| compound | symmetry | system | functional | remark | workfunction [eV] |
|---|---|---|---|---|---|
| V₄Al₃ (100) surface | I4/mmm | film thickness 7.8 Å | DFT (PBEsol) | - | 3.69 |
| ZrNi2Ge3 | I4/mmm | (001) surface, 11.9 Å film | rev-vdW-DF2 | - | 5.29 |
| PdZrSb₂ (100) surface | P4/nmm | film thickness 6.3 Å | r2SCAN meta-GGA | - | 4.48 |
| CaGa2Al2 | P4/nmm | (100) surface, 6.4 Å film | WC | - | 4.07 |
| Nb₅WMn₄ (110) surface | P4/mmm | film thickness 6.5 Å | r2SCAN meta-GGA | - | 4.48 |
| In₂BiO₅ (100) surface | C2/c | film thickness 10.3 Å | HSE06 hybrid DFT | doubtful: the cell's symmetry or starting geometry may have kept it from a lower structure | 5.69 |
| SrNiGe₂ (001) surface | Cmcm | film thickness 8.3 Å | DFT-LDA | - | 3.55 |
| Pt8PdAl2 | C2/m | (001) surface, 11.9 Å film | HSE06 hybrid DFT | - | 4.96 |
| Ag₃Te (101̄0) surface | P6₃/mmc | film thickness 10.7 Å | AM05 | - | 4.48 |
| Sc2NiAl4Si2 | - | (001) film, about 9 Å thick (on the ordered crystal's own axes), with Hf for the outermost Sc | optB88-vdW | - | 3.89 |
| Ti₃Ni₂ (110) surface | P4/mmm | film thickness 8.4 Å | HSEsol | - | 4.02 |
| La₃Bi₂Te (001) surface | Immm | film thickness 13.8 Å | optPBE-vdW | - | 3.57 |
| Ti2Nb3N5 | C2/m | (001) surface, 9.7 Å film | DFT (PBEsol) | - | 3.30 |
| V₉Cu (010) surface | Cmmm | film thickness 7.9 Å | DFT (PBEsol) | - | 4.67 |
| Pt₃Te₈ (0001) surface | R3̄ | film thickness 10.8 Å | r2SCAN meta-GGA | - | 4.77 |
| RbAmO₂F₂ (112̄0) surface | R3̄m | film thickness 8.5 Å | DFT (PBEsol) | doubtful | 3.45 |
| V₂CS (112̄0) surface | R3̄m | film thickness 7.6 Å | DFT-LDA | - | 4.32 |
| Pd₆Sn₂Si (101̄0) surface | P6̄2m | film thickness 6.0 Å | HSE06 hybrid DFT | - | 4.60 |
| Zr4TiC5 | I4/mmm | (110) surface, 4.6 Å film | HSE06 hybrid DFT | - | 3.17 |
| ordered W₀.₅Mo₀.₅Ge₂ (010) surface | Cmmm | film thickness 8.2 Å | r²SCAN+SOC | - | 4.50 |
| Ir₂Co₂NiAl₅ (110) surface | P2/m | film thickness 5.3 Å | BEEF-vdW | - | 4.68 |
| ScSe₅ | Cmcm | 2D sheet, 2 ML | r²SCAN+rVV10+SOC | doubtful | 5.73 |
| Ag₂GaAl₆ (100) surface | C2/m | film thickness 12.7 Å | DFT (PBEsol) | - | 4.05 |
| Sr₃Bi₂O (110) surface | Cmcm | film thickness 3.8 Å | r2SCAN meta-GGA | - | 3.77 |